With binary-encounter-Bethe (BEB) theory on Hartree-Fock orbitals with an ωB97M-V threshold, we obtain for gaseous NHCl (name: chlorohydridonitrogen) (remark: not checked against measurements) a total cross section for ionization by electron impact at 12 eV of 0.0677 Å², a total cross section for ionization by electron impact at 15 eV of 0.538 Å², a total cross section for ionization by electron impact at 20 eV of 1.61 Å², a total cross section for ionization by electron impact at 30 eV of 3.25 Å², a total cross section for ionization by electron impact at 50 eV of 4.70 Å² and a total cross section for ionization by electron impact at 70 eV of 5.06 Å².
With binary-encounter-Bethe (BEB) theory on Hartree-Fock orbitals with an ωB97M-V threshold, we obtain for gaseous TiH3(SH) (name: trihydrido(sulfanyl)titanium) (remark: not checked against measurements; Hartree-Fock's electronic state may differ from DFT's) a total cross section for ionization by electron impact at 12 eV of 0.236 Å², a total cross section for ionization by electron impact at 15 eV of 1.51 Å², a total cross section for ionization by electron impact at 20 eV of 3.84 Å², a total cross section for ionization by electron impact at 30 eV of 6.59 Å², a total cross section for ionization by electron impact at 50 eV of 8.42 Å² and a total cross section for ionization by electron impact at 70 eV of 8.63 Å².
With binary-encounter-Bethe (BEB) theory on Hartree-Fock orbitals with an ωB97M-V threshold, we obtain for gaseous TaCl5(PH3) (name: pentachloro(phosphine)tantalum) (remark: not checked against measurements; Hartree-Fock's electronic state may differ from DFT's) a total cross section for ionization by electron impact at 12 eV of 0.235 Å², a total cross section for ionization by electron impact at 15 eV of 2.32 Å², a total cross section for ionization by electron impact at 20 eV of 8.07 Å², a total cross section for ionization by electron impact at 30 eV of 15.7 Å², a total cross section for ionization by electron impact at 50 eV of 21.8 Å² and a total cross section for ionization by electron impact at 70 eV of 22.9 Å².
With binary-encounter-Bethe (BEB) theory on Hartree-Fock orbitals with an ωB97M-V threshold, we obtain for gaseous InCl3(NMe3) (name: trichloro(trimethylamine)indium) (remark: not checked against measurements) a total cross section for ionization by electron impact at 12 eV of 0.455 Å², a total cross section for ionization by electron impact at 15 eV of 2.83 Å², a total cross section for ionization by electron impact at 20 eV of 7.79 Å², a total cross section for ionization by electron impact at 30 eV of 14.9 Å², a total cross section for ionization by electron impact at 50 eV of 21.2 Å² and a total cross section for ionization by electron impact at 70 eV of 22.6 Å².